Calculated properties

compound & space group & system & theory & remark & result \\
\hline
B$_7$N$_5$P$_2$ & No. 160 & silicon at the phosphorus position (site 2 of 2), Si doping level: 25% & HSE06 & doubtful: the cell isn't fully relaxed & average DOS within approximately ±0.4 eV of the Fermi level 0.054 states/eV per atom \\
Sr$_3$SeTe$_2$ (100) & No. 71 & slab thickness = 9.1 Å & HSE06 & - & surface energy per unit area 0.62 J m⁻² \\
MgCrP$_2$O$_7$ & No. 5 & arsenic at the phosphorus position, As doping level: 12.5% & PBEsol & doubtful: the cell isn't fully relaxed & calculated largest energy gap near the Fermi level 0.673 eV; calculated occupied-unoccupied gap 0.673 eV \\
Li4WO5 & P-1 & Pb substituting for Li (site 2 of 5), 1 in 16 & AM05 & doubtful: it includes the strain energy of another functional's geometry & substitution energy E$_{sub}$ 4.89 eV \\
Nb$_2$Fe & No. 139 & neutral niobium vacancy, 27-atom supercell & PBEsol & - & average displacement of first-nearest-neighbor atoms away from the defect site -0.053 Å; largest host-atom relaxation distance 1.423 Å \\
CaAsP2 & P-1 & - & r2SCAN & - & compression modulus 53 GPa \\
Ba$_3$Sc$_2$ZrO$_9$ & No. 164 & lutetium at the scandium position, site fraction 1/4 & r2SCAN & - & average DOS within approximately ±0.4 eV of the Fermi level 0.839 states/eV per atom \\
MgPdAu$_6$ (110) & No. 69 & slab thickness = 7.0 Å & PBEsol & - & surface energy per unit area 1.07 J m⁻² \\
alpha-diniobium carbide & No. 62 & lead at the niobium position (site 2 of 2), site fraction 1/16 & PBEsol & - & substitution energy E$_{sub}$ 4.14 eV \\
Rb$_5$SrK$_2$Zn$_4$Ge$_4$ & No. 8 & two solute atoms far from each other & r2SCAN+rVV10 & - & largest local spin magnetic moment μ$_{spin}$ 0.000 μB; energy change ΔE on forming the pair from isolated defects -0.098 eV \\
SrCa$_2$Zn$_2$Ga$_2$ & No. 166 & neutral gallium self-interstitial, 28-atom supercell, referenced to the pure elements & PBEsol & - & defect formation energy -0.35 eV \\
Zr$_4$MoIr$_3$ & No. 139 & - & r2SCAN+rVV10 & - & average DOS within approximately ±0.4 eV of the Fermi level 0.441 states/eV per atom \\
V$_2$Se$_3$ (010) & No. 11 & slab thickness = 6.5 Å & PBEsol & - & average DOS within approximately ±0.2 eV of the Fermi level 0.747 states/eV per atom \\
PdNi3Se6 & R3 & neutral Ni vacancy (site 3 of 3), 30-atom cell & PBEsol+DMFT & - & largest persistent d-electron local moment in the paramagnet 0.152 μB; largest instantaneous d-shell moment m$_{inst}$ 1.097 μB \\
ordered Sn$_{0.2}$Ge$_{0.8}$ & No. 88 & - & PBEsol & - & volume per atom 25.0 Å^3/atom \\
Cs2Cd2OSe2 & C2/m & (010) surface, 6.5 Å film & HSE06 & - & surface energy per unit area 0.33 J m⁻² \\